When SnHfSi2O8 (space group P2/m) is calculated with r2SCAN, the average of the 6 shortest interatomic distances from the Hf site is 2.049 angstrom.

When ZrHfSe2Te2 (space group P2/m) is calculated with rVV10, the average of the 6 shortest interatomic distances from the Hf site is 2.845 angstrom.

We ran r²SCAN+D3(BJ) on Hf₂PtS₄Se₂ (space group C2/m) and found that its average of the 6 shortest interatomic distances from the Hf site is 2.560 angstrom.

When GeHf₃O₈ (space group P2/m) is calculated with r2SCAN, the average of the 6 shortest interatomic distances from the Hf site is 2.070 angstrom.

When HfSi3O8 (space group C2/m) is calculated with r2SCAN, the average of the 6 shortest interatomic distances from the Hf site is 2.032 angstrom.